Calculated properties

Compound & Symmetry & Case & Method & Remark & Ordinary Hall effect (OHE) coefficient in a weak a-axis magnetic field at 295 K (negative for electrons) [×10⁻¹⁰ m³/C] & Ordinary Hall effect (OHE) coefficient in a weak b-axis magnetic field at 295 K (negative for electrons) [×10⁻¹⁰ m³/C] & low-field ordinary Hall coefficient R$_H$ at 295 K for B ∥ c [×10⁻¹⁰ m³/C] & Directional mean of the ordinary Hall coefficient for ω$_{cτ}$ ≪ 1 at 295 K (R$_H$ < 0 for electrons) [×10⁻¹⁰ m³/C] \\
\hline
NbIrSi & Pnma, No. 62 & structure optimized with r2SCAN, axes chosen so that c > a > b & r2SCAN + Boltzmann transport with a constant mean free path & this method missed its lab check; a component's sign depends on the scattering that is assumed; the bands' parts of the mean Hall coefficient nearly cancel, so unequal scattering could change even its sign & 1.51 & 0.278 & -11.8 & -3.33 \\
NaBa$_2$O & Cmme, No. 67 & r2SCAN-optimized geometry with lattice parameters a < c < b & HSE06 + Boltzmann transport with a constant relaxation time & the same calculation in r2SCAN missed its lab check on Hall coefficients for a constant mean free path; without dispersion, so weakly bound layers or chains may lie too far apart & 5.06 & -5.64 & -7.07 & -2.55 \\